{"compound": "AlPtTi", "space_group": "P6_3/mmc", "method": "WC", "density of states within about 0.2 eV of the Fermi energy [states/eV per atom]": 0.717}